DFT-r2SCAN run on PdIn8Sn2 [C2/m] finished: imaginary dielectric function ε2 (interband only) at 0.5 eV = 162, imaginary dielectric function ε2 (interband only) at 0.75 eV = 100, imaginary dielectric function ε2 (interband only) at 1 eV = 71, imaginary dielectric function ε2 (interband only) at 1.25 eV = 51, imaginary dielectric function ε2 (interband only) at 1.5 eV = 41, imaginary dielectric function ε2 (interband only) at 2 eV = 26
DFT-r2SCAN run on Nb4Ru5Al [P4/mmm] finished: imaginary dielectric function ε2 (interband only) at 3 eV = 29, imaginary dielectric function ε2 (interband only) at 5 eV = 17
DFT-r2SCAN run on ordered ScGa4.5Al0.5 [P4/mmm] finished: imaginary dielectric function ε2 (interband only) at 0.5 eV = 165, imaginary dielectric function ε2 (interband only) at 0.75 eV = 111, imaginary dielectric function ε2 (interband only) at 1 eV = 80, imaginary dielectric function ε2 (interband only) at 1.25 eV = 59, imaginary dielectric function ε2 (interband only) at 1.5 eV = 51, imaginary dielectric function ε2 (interband only) at 2 eV = 34
r2SCAN+U run on BaLa2Mn2O7 [I4/mmm] finished: imaginary dielectric function ε2 (interband only) at 3 eV = 0.87, imaginary dielectric function ε2 (interband only) at 5 eV = 1.5
DFT-r2SCAN run on MgZn2Ga2 [I4/mmm] finished: imaginary dielectric function ε2 (interband only) at 0.5 eV = 16, imaginary dielectric function ε2 (interband only) at 0.75 eV = 22, imaginary dielectric function ε2 (interband only) at 1 eV = 14, imaginary dielectric function ε2 (interband only) at 1.25 eV = 17, imaginary dielectric function ε2 (interband only) at 1.5 eV = 50, imaginary dielectric function ε2 (interband only) at 2 eV = 45
r2SCAN+rVV10 run on PdSbSe4 [C2/m] finished: imaginary dielectric function ε2 (interband only) at 0.5 eV = 17, imaginary dielectric function ε2 (interband only) at 0.75 eV = 17, imaginary dielectric function ε2 (interband only) at 1 eV = 12, imaginary dielectric function ε2 (interband only) at 1.25 eV = 16, imaginary dielectric function ε2 (interband only) at 1.5 eV = 12, imaginary dielectric function ε2 (interband only) at 2 eV = 17
DFT-r2SCAN run on CaRh2Al [P4/mmm] finished: imaginary dielectric function ε2 (interband only) at 3 eV = 7.7, imaginary dielectric function ε2 (interband only) at 5 eV = 6.7
DFT-r2SCAN run on Rh3PdSn2 [Pmc2_1] finished: imaginary dielectric function ε2 (interband only) at 3 eV = 11, imaginary dielectric function ε2 (interband only) at 5 eV = 8.0
DFT-r2SCAN run on HfNiPdAl [P6_3mc] finished: imaginary dielectric function ε2 (interband only) at 0.5 eV = 24, imaginary dielectric function ε2 (interband only) at 0.75 eV = 28, imaginary dielectric function ε2 (interband only) at 1 eV = 28, imaginary dielectric function ε2 (interband only) at 1.25 eV = 17, imaginary dielectric function ε2 (interband only) at 1.5 eV = 15, imaginary dielectric function ε2 (interband only) at 2 eV = 9.4
DFT-r2SCAN run on Ca5Rh2Au2 [Cmce] finished: imaginary dielectric function ε2 (interband only) at 0.5 eV = 56, imaginary dielectric function ε2 (interband only) at 0.75 eV = 44, imaginary dielectric function ε2 (interband only) at 1 eV = 35, imaginary dielectric function ε2 (interband only) at 1.25 eV = 23, imaginary dielectric function ε2 (interband only) at 1.5 eV = 16, imaginary dielectric function ε2 (interband only) at 2 eV = 13
DFT-r2SCAN run on Ta5Nb2W5 [C2/m] finished: imaginary dielectric function ε2 (interband only) at 3 eV = 19, imaginary dielectric function ε2 (interband only) at 5 eV = 18
DFT-r2SCAN run on KAu (potassium auride) [Pm-3m] finished: imaginary dielectric function ε2 (interband only) at 3 eV = 11, imaginary dielectric function ε2 (interband only) at 5 eV = 3.8
DFT-r2SCAN run on LiMg2Ir [Fm-3m] finished: imaginary dielectric function ε2 (interband only) at 0.5 eV = 15, imaginary dielectric function ε2 (interband only) at 0.75 eV = 22, imaginary dielectric function ε2 (interband only) at 1 eV = 44, imaginary dielectric function ε2 (interband only) at 1.25 eV = 37, imaginary dielectric function ε2 (interband only) at 1.5 eV = 25, imaginary dielectric function ε2 (interband only) at 2 eV = 17
DFT-r2SCAN run on Pt2RhGe [Fmmm] finished: imaginary dielectric function ε2 (interband only) at 0.5 eV = 38, imaginary dielectric function ε2 (interband only) at 0.75 eV = 40, imaginary dielectric function ε2 (interband only) at 1 eV = 43, imaginary dielectric function ε2 (interband only) at 1.25 eV = 40, imaginary dielectric function ε2 (interband only) at 1.5 eV = 39, imaginary dielectric function ε2 (interband only) at 2 eV = 31
r2SCAN+rVV10 run on PtSiBi [R-3m] finished: imaginary dielectric function ε2 (interband only) at 0.5 eV = 61, imaginary dielectric function ε2 (interband only) at 0.75 eV = 33, imaginary dielectric function ε2 (interband only) at 1 eV = 20, imaginary dielectric function ε2 (interband only) at 1.25 eV = 16, imaginary dielectric function ε2 (interband only) at 1.5 eV = 23, imaginary dielectric function ε2 (interband only) at 2 eV = 18
DFT-r2SCAN run on DyNiGe2 [Cmcm] finished: imaginary dielectric function ε2 (interband only) at 3 eV = 13, imaginary dielectric function ε2 (interband only) at 5 eV = 11
DFT-r2SCAN run on Mg2RhIr2Zn5 [P4/mbm] finished: imaginary dielectric function ε2 (interband only) at 3 eV = 12, imaginary dielectric function ε2 (interband only) at 5 eV = 8.5
DFT-r2SCAN run on CaCuAl3 [I4mm] finished: imaginary dielectric function ε2 (interband only) at 0.5 eV = 27, imaginary dielectric function ε2 (interband only) at 0.75 eV = 27, imaginary dielectric function ε2 (interband only) at 1 eV = 20, imaginary dielectric function ε2 (interband only) at 1.25 eV = 16, imaginary dielectric function ε2 (interband only) at 1.5 eV = 18, imaginary dielectric function ε2 (interband only) at 2 eV = 24
DFT-r2SCAN run on YRhInGa4 [P4/mmm] finished: imaginary dielectric function ε2 (interband only) at 0.5 eV = 40, imaginary dielectric function ε2 (interband only) at 0.75 eV = 33, imaginary dielectric function ε2 (interband only) at 1 eV = 27, imaginary dielectric function ε2 (interband only) at 1.25 eV = 23, imaginary dielectric function ε2 (interband only) at 1.5 eV = 22, imaginary dielectric function ε2 (interband only) at 2 eV = 24
DFT-r2SCAN run on ordered PtGe0.5Si0.5 [P2_1/m] finished: imaginary dielectric function ε2 (interband only) at 3 eV = 17, imaginary dielectric function ε2 (interband only) at 5 eV = 11
DFT-r2SCAN run on Sr3Pd4As4 [Immm] finished: imaginary dielectric function ε2 (interband only) at 0.5 eV = 48, imaginary dielectric function ε2 (interband only) at 0.75 eV = 22, imaginary dielectric function ε2 (interband only) at 1 eV = 15, imaginary dielectric function ε2 (interband only) at 1.25 eV = 11, imaginary dielectric function ε2 (interband only) at 1.5 eV = 12, imaginary dielectric function ε2 (interband only) at 2 eV = 8.9
DFT-r2SCAN run on Y3HfP4 [Cmmm] finished: imaginary dielectric function ε2 (interband only) at 3 eV = 11, imaginary dielectric function ε2 (interband only) at 5 eV = 9.4
DFT-r2SCAN run on CaMgSn [Pnma] finished: imaginary dielectric function ε2 (interband only) at 3 eV = 19, imaginary dielectric function ε2 (interband only) at 5 eV = 5.7
DFT-r2SCAN run on Sc3Ag2In3 [P-62m] finished: imaginary dielectric function ε2 (interband only) at 0.5 eV = 64, imaginary dielectric function ε2 (interband only) at 0.75 eV = 33, imaginary dielectric function ε2 (interband only) at 1 eV = 42, imaginary dielectric function ε2 (interband only) at 1.25 eV = 28, imaginary dielectric function ε2 (interband only) at 1.5 eV = 19, imaginary dielectric function ε2 (interband only) at 2 eV = 17
r2SCAN+U run on Mn7O12 [Im-3] finished: imaginary dielectric function ε2 (interband only) at 0.5 eV = 2.6, imaginary dielectric function ε2 (interband only) at 0.75 eV = 1.4, imaginary dielectric function ε2 (interband only) at 1 eV = 2.1, imaginary dielectric function ε2 (interband only) at 1.25 eV = 3.5, imaginary dielectric function ε2 (interband only) at 1.5 eV = 4.2, imaginary dielectric function ε2 (interband only) at 2 eV = 4.3
DFT-r2SCAN run on Ir3Si2 [P-3m1] finished: imaginary dielectric function ε2 (interband only) at 0.5 eV = 26, imaginary dielectric function ε2 (interband only) at 0.75 eV = 18, imaginary dielectric function ε2 (interband only) at 1 eV = 10, imaginary dielectric function ε2 (interband only) at 1.25 eV = 7.8, imaginary dielectric function ε2 (interband only) at 1.5 eV = 7.4, imaginary dielectric function ε2 (interband only) at 2 eV = 14
DFT-r2SCAN run on RhCuAl2 [Cmme] finished: imaginary dielectric function ε2 (interband only) at 0.5 eV = 2.8, imaginary dielectric function ε2 (interband only) at 0.75 eV = 6.4, imaginary dielectric function ε2 (interband only) at 1 eV = 14, imaginary dielectric function ε2 (interband only) at 1.25 eV = 21, imaginary dielectric function ε2 (interband only) at 1.5 eV = 28, imaginary dielectric function ε2 (interband only) at 2 eV = 29
r2SCAN+rVV10 run on Ag2Te (silver telluride) [P42_12] finished: imaginary dielectric function ε2 (interband only) at 3 eV = 21, imaginary dielectric function ε2 (interband only) at 5 eV = 6.4
DFT-r2SCAN run on SrNi2B2 [Cmcm] finished: imaginary dielectric function ε2 (interband only) at 0.5 eV = 42, imaginary dielectric function ε2 (interband only) at 0.75 eV = 15, imaginary dielectric function ε2 (interband only) at 1 eV = 8.4, imaginary dielectric function ε2 (interband only) at 1.25 eV = 5.8, imaginary dielectric function ε2 (interband only) at 1.5 eV = 5.9, imaginary dielectric function ε2 (interband only) at 2 eV = 11
DFT-r2SCAN run on RuCu2Al3 [P4/mmm] finished: imaginary dielectric function ε2 (interband only) at 0.5 eV = 42, imaginary dielectric function ε2 (interband only) at 0.75 eV = 29, imaginary dielectric function ε2 (interband only) at 1 eV = 27, imaginary dielectric function ε2 (interband only) at 1.25 eV = 25, imaginary dielectric function ε2 (interband only) at 1.5 eV = 20, imaginary dielectric function ε2 (interband only) at 2 eV = 17
DFT-r2SCAN run on Sr3In2 [C2/c] finished: imaginary dielectric function ε2 (interband only) at 3 eV = 5.6, imaginary dielectric function ε2 (interband only) at 5 eV = 4.5
DFT-r2SCAN run on Sr3Ca2Pt2 [C2/m] finished: imaginary dielectric function ε2 (interband only) at 3 eV = 4.3, imaginary dielectric function ε2 (interband only) at 5 eV = 4.0